compound  symmetry  system  method  density of states within about 0.4 eV of the Fermi energy [states/eV per atom]
tetragonal Cu₄Pd₂Ca₂P₅  I4/mmm, #139  neutral Pd-site vacancy, 26-atom simulation cell  GGA-PBEsol  0.288
Hf4SnGe  P4/mcc  neutral H interstitial, 24-atom cell  DFT-LDA  0.453